Simulation summary

According to r2SCAN on r2SCAN+rVV10 geometries, a C atom (bonded to 3 H and Si) of intact adsorbed SiMeCl3 on Ir(111), with a quarter layer of O in fcc hollows (2×2) (coverage 0.98 per nm²) (remark: at best metastable, as a reacted form is lower) has a net Bader charge of the carbon atom in the ground state of -0.78 e, a q_Bader(C) with the core hole (hole charge included) of -1.45 e and a screening electrons gained by the adsorbate with the core hole (Bader count, which overstates charge transfer) of 0.26. According to r2SCAN on r2SCAN+rVV10 geometries, a C atom (in C2H6Al; bonded to 3 H and Al; C-Al 1.99 Å) of the adsorbed product of the step O-H* + AlMe3 → O-AlMe2* + CH4 on OH-terminated bixbyite Y2O3(111) with a bridging OH density of 3.1 nm⁻² (adsorbate coverage of 0.52 per nm²) (remark: the product may have lower forms) has a net Bader charge of the carbon atom in the ground state of -0.67 e, a q_Bader(C) with the core hole (hole charge included) of -1.34 e and a screening electrons gained by the adsorbate with the core hole (Bader count, which overstates charge transfer) of 0.10. According to r2SCAN on r2SCAN+rVV10 geometries, a C atom (in C4H10GaO3; bonded to 2 H, O and C) of the adsorbed product of the step O-GaEt2* + O3 → O-GaEt(CH2CH2-OOOH)* (earlier: GaEt3 binds at O-H and loses Et as C2H6) on α-cristobalite SiO2(101) with 4.9 single silanols per nm² (coverage 0.61 per nm²) (remark: the product may have lower forms) has a net Bader charge of the carbon atom in the ground state of 0.46 e, a q_Bader(C) with the core hole (hole charge included) of -0.60 e and a screening electrons gained by the adsorbate with the core hole (Bader count, which overstates charge transfer) of 0.07. At the r2SCAN on r2SCAN+rVV10 geometries level, a C atom (bonded to H and 2 C; one of 4 alike) of intact adsorbed benzotriazole on hydroxyl-covered monoclinic ZrO2(-111) with a bridging OH density of 4.5 × 10¹⁴ cm⁻² (adsorbate coverage of 0.75 per nm²) (remark: at best metastable, as a reacted form is lower; a bond of the surface opens) shows a net Bader charge of the carbon atom in the ground state of 0.15 e, a q_Bader(C) with the core hole (hole charge included) of -1.25 e, a screening electrons gained by the adsorbate with the core hole (Bader count, which overstates charge transfer) of 0.11 and a spread of the C 1s initial-state shifts across like atoms (highest minus lowest) of 0.20 eV. At the r2SCAN on r2SCAN+rVV10 geometries level, a C atom (in a molecule with no bond to the surface; bonded to 3 H and C) of intact adsorbed BuPO3H2 on hydroxylated (0001) surface of α-Al2O3 with a bridging OH density of 15.3 nm⁻² (adsorbate coverage of 0.73 per nm²) shows a net Bader charge of the carbon atom in the ground state of 0.00 e, a q_Bader(C) with the core hole (hole charge included) of -1.11 e and a screening electrons gained by the adsorbate with the core hole (Bader count, which overstates charge transfer) of 0.05. According to r2SCAN on r2SCAN+rVV10 geometries, a C atom (in C2H6ClSi; bonded to 3 H and Si; one of 2 alike) of reacted SiMe2Cl2 (split into C2H6ClSi (on Ti) and Cl (on Ti)) on clean TiN(100) (adsorbate coverage of 0.86 per nm²) (remark: other products may be lower; the hole is probably overscreened in this small cell) has a q_Bader(C) with the core hole (hole charge included) of -1.39 e and a screening electrons gained by the adsorbate with the core hole (Bader count, which overstates charge transfer) of 0.48. At the r2SCAN on r2SCAN+rVV10 geometries level, a C atom (bonded to 3 H and C) of intact adsorbed EtSH on bare wurtzite ZnO(10-10) (coverage 0.75 per nm²) (remark: at best metastable, as a reacted form is lower) shows a net Bader charge of the carbon atom in the ground state of -0.04 e, a q_Bader(C) with the core hole (hole charge included) of -1.13 e and a screening electrons gained by the adsorbate with the core hole (Bader count, which overstates charge transfer) of 0.13. At the r2SCAN on r2SCAN+rVV10 geometries level, a C atom (in C9H21O3Ti; bonded to H, O and 2 C; one of 3 alike) of the adsorbed product of the step O-H* + Ti(OiPr)4 → O-Ti(OiPr)3* + iPrOH on hydroxylated monoclinic HfO2(-111), with 2.3 terminal OH, 2.3 bridging OH and 2.3 H2O per nm² (coverage 0.76 per nm²) (remark: the product may have lower forms) shows a net Bader charge of the carbon atom in the ground state of 0.53 e, a q_Bader(C) with the core hole (hole charge included) of -0.54 e, a screening electrons gained by the adsorbate with the core hole (Bader count, which overstates charge transfer) of 0.15 and a spread of the C 1s initial-state shifts across like atoms (highest minus lowest) of 0.31 eV. At the r2SCAN on r2SCAN+rVV10 geometries level, a C atom (bonded to 3 H and C) of intact adsorbed EtOH on fluorinated anatase TiO2 (101) with 5.2 terminal F per nm² plus 5.2 bridging F per nm² (adsorbate coverage of 0.86 per nm²) shows a net Bader charge of the carbon atom in the ground state of 0.05 e, a q_Bader(C) with the core hole (hole charge included) of -1.10 e and a screening electrons gained by the adsorbate with the core hole (Bader count, which overstates charge transfer) of 0.11. At the r2SCAN on r2SCAN+rVV10 geometries level, a C atom (in a molecule with no bond to the surface; bonded to 2 C and 2 Co) of intact adsorbed dicobalt hexacarbonyl tert-butylacetylene on NH2- and NH-covered beta-phase Si3N4(0001) (6.0 and 6.0 per nm², respectively) (adsorbate coverage of 0.67 per nm²) shows a net Bader charge of the carbon atom in the ground state of -0.34 e. According to r2SCAN on r2SCAN+rVV10 geometries, a C atom (bonded to 3 H and N; C-N 1.45 Å; one of 6 alike) of intact adsorbed Sn(NMe2)4 on Si(100)-(2×1), with one F on each dimer atom (coverage 0.85 per nm²) (remark: at best metastable, as a reacted form is lower) has a net Bader charge of the carbon atom in the ground state of 0.36 e, a q_Bader(C) with the core hole (hole charge included) of -0.75 e, a screening electrons gained by the adsorbate with the core hole (Bader count, which overstates charge transfer) of 0.12 and a spread of the C 1s initial-state shifts across like atoms (highest minus lowest) of 0.44 eV. According to r2SCAN on r2SCAN+rVV10 geometries, a C atom (in C2H5Zn; bonded to 3 H and C) of the adsorbed product of the step ZnEt2 → ZnEt* + Et* on bare Ag(111) (coverage 0.87 per nm²) (remark: the product may have lower forms; a charge-transfer final state, so the main line may lie higher) has a q_Bader(C) with the core hole (hole charge included) of -1.09 e and a screening electrons gained by the adsorbate with the core hole (Bader count, which overstates charge transfer) of 0.56. At the r²SCAN level, a defect pair of a substitutional P impurity at the Si site and a substitutional Ga impurity at the Si site in 4H-SiC (4H, 0 charge state, two Si sites coordinated by 4 C (1.89–1.90 Å) and by 4 C (1.88–1.89 Å) respectively) shows a net Bader charge of one carbon atom located 1.1 Å from the centre of the defect of -2.36 e, a mean Bader charge on 2 C atoms at 2.4 Å from the defect centre of -2.50 e, a mean Bader charge on 2 C atoms at 2.5 Å from the defect centre of -2.56 e, a mean Bader charge on 4 Si atoms at 2.7 Å from the defect centre of 2.77 e, a net Bader charge of one carbon atom located 3.2 Å from the centre of the defect of -2.53 e and a net Bader charge of one carbon atom located 3.4 Å from the centre of the defect of -2.55 e. At the r²SCAN level, carbon trapped by the nitrogen vacancy in Ta2N in P-31m (lowest-energy N site, C coordinated to 6 Ta) shows a QTAIM atomic charge q(C) of -1.98 e and a carbon atomic volume V from Bader partitioning of 10.6 Å³.